First-principles data

With r2SCAN+rVV10 on rescaled rev-vdW-DF2 geometries, we obtain for Cl substituting for one W atom at a depth of 3.1 Å in W(100) (remark: the same calculation in rev-vdW-DF2 missed its lab check on pure metals) a formation energy of substitutional Cl on the W site relative to HCl(g) − 1/2 H2(g) and W(s) of 5.23 eV and a segregation energy relative to the equivalent site 4.6 Å below the surface (negative if this site is favored) of -0.54 eV.

With r2SCAN+rVV10 on rescaled rev-vdW-DF2 geometries, we obtain for the Mo_Co defect 3.8 Å beneath the Si-terminated (111) surface of CoSi2 (remark: the same calculation in rev-vdW-DF2 missed its lab check on pure metals; the thin clean slab is slightly more stable with its upper planes slid; a whole plane shifted sideways, so it may depend on the slab's size) a formation energy of substitutional Mo on the Co site, referenced to solid Mo and ferromagnetic solid Co of 2.28 eV.